crystal, symmetry, system, method, result
Ga4AlP5, R3m, +2.4% biaxial strain in the (0001) plane, GFN1-xTB (tight binding), "energy relative to the unstrained cell 11.43 meV/atom; mean in-plane stress, positive in tension 3.291 GPa"
Co6Fe5Pb, Immm, constrained to the Fe5Co6Ga lattice, PBEsol+DMFT, computed band gap 0.0 eV